We ran PBEsol on a neutral silicon-site vacancy in TiMg2SiN4 (space group Pmn2_1) (vs. pure elements, 32 atoms/cell) and found that its formation energy is 11.97 eV.
When a neutral germanium antisite on the hafnium site in NbHf2Ge (space group P4/mmm) (vs. pure elements, 32 atoms/cell) is calculated with r²SCAN, the formation energy is 0.94 eV.
We ran HSE06 on a neutral titanium-site vacancy in RuMoTi2 (space group P4/mmm) (vs. pure elements, 32 atoms/cell) (remark: doubtful: it includes the strain energy of another functional's geometry) and found that its formation energy is 3.74 eV.
When a neutral barium-site vacancy (next to 4 Se and 2 Te) in ordered BaSe0.5Te0.5 (space group P4/mmm) (vs. pure elements, 32 atoms/cell) is calculated with PBEsol, the formation energy is 6.52 eV.
We ran PBEsol on a neutral arsenic-site vacancy (site 7 of 8) in ordered In0.625Al0.375As (space group Cm) (vs. pure elements, 32 atoms/cell) and found that its formation energy is 2.43 eV.
When a neutral Y vacancy in LaYPS (space group R3m) (52-atom cell, from the pure elements) is calculated with r²SCAN, the formation energy is 3.83 eV.
When a neutral selenium antisite on the sulfur site (site 3 of 3) in GaIn5Se3S3 (space group P1) (vs. pure elements, 36 atoms/cell) is calculated with rVV10, the formation energy is 0.22 eV.
When a neutral lanthanum-site vacancy in Ga2ScLa (space group P4/mmm) (vs. pure elements, 32 atoms/cell) is calculated with r²SCAN, the formation energy is 1.62 eV.
When a neutral zirconium antisite on the aluminum site in AlAu2Zr3 (space group I4_1/amd) (vs. pure elements, 48 atoms/cell) is calculated with AM05 (remark: doubtful: it includes the strain energy of another functional's geometry), the formation energy is 1.45 eV.
We ran LDA on a neutral Te-on-Zn antisite in CdZnTe2 (space group P3m1) (36-atom cell, from the pure elements) (remark: doubtful: it includes the strain energy of another functional's geometry) and found that its formation energy is 2.07 eV.
When a neutral aluminum antisite on the cobalt site in Al11Co (space group P-3m1) (supercell size: 48 atoms, chemical potential limit: Co-rich) is calculated with r²SCAN (remark: doubtful), the formation energy is 0.71 eV.
We ran HSE06 on a neutral Nb vacancy (site 1 of 3) in Nb3Mo3Al2C4 (space group P3m1) (48-atom cell, from the pure elements) (remark: doubtful: it includes the strain energy of another functional's geometry) and found that its formation energy is 3.57 eV.
We ran r2SCAN+rVV10 on a neutral Co vacancy in ZrRuCo2B (space group P4/mmm) (30-atom cell, from the pure elements) and found that its formation energy is 0.78 eV.
We ran LDA on a neutral indium-site vacancy in Al2InY5 (space group Fmmm) (vs. pure elements, 32 atoms/cell) (remark: doubtful: it includes the strain energy of another functional's geometry) and found that its formation energy is 3.05 eV.
We ran HSE06 on a neutral tin antisite on the zirconium site in ZrSnCl6 (space group R-3) (vs. pure elements, 32 atoms/cell) (remark: doubtful: it includes the strain energy of another functional's geometry) and found that its formation energy is 4.99 eV.
We ran r²SCAN on a neutral tungsten-site vacancy (4-fold site) in W2AgYO8 (space group C2/m) (vs. pure elements, 24 atoms/cell) and found that its formation energy is 16.69 eV.
We ran r2SCAN+rVV10 on a neutral sulfur-site vacancy (site 1 of 3) in W3TaS3Se5 (space group Pm) (vs. pure elements, 24 atoms/cell) and found that its formation energy is 3.44 eV.
We ran PET-OMAD-S (machine-learned potential) on a neutral Si-on-Pt antisite (site 2 of 3) in Ca2MgPt4Si3 (space group P-4m2) (30-atom cell, from the pure elements) and found that its formation energy is 1.35 eV.
When neutral oxygen at an interstitial site in Pt2YLa2 (space group P4/mbm) (vs. pure elements, 30 atoms/cell) is calculated with r²SCAN, the formation energy is -6.00 eV.
When the neutral gold self-interstitial in ordered Rb0.5K1.5AuP (space group Pm) (vs. pure elements, 32 atoms/cell) is calculated with r²SCAN (remark: doubtful), the formation energy is 1.56 eV.
We ran PBEsol on a neutral titanium-site vacancy (12-fold site) in CoTi5 (space group P6_3/mmc) (supercell size: 36 atoms, chemical potential limit: Ti-rich) and found that its formation energy is 1.42 eV.
When a neutral gold antisite on the palladium site in AgAu3Pd3 (space group P6_3/m) (vs. pure elements, 28 atoms/cell) is calculated with PET-OMat-S (machine-learned potential), the formation energy is -0.05 eV.
We ran PBEsol on a neutral Cd interstitial in CsCd4P3 (space group P4/mmm) (32-atom cell, from the pure elements) and found that its formation energy is 2.01 eV.
We ran LDA on a neutral Al interstitial in GaAlS3 (space group P1) (30-atom cell, from the pure elements) (remark: doubtful: it includes the strain energy of another functional's geometry) and found that its formation energy is 0.19 eV.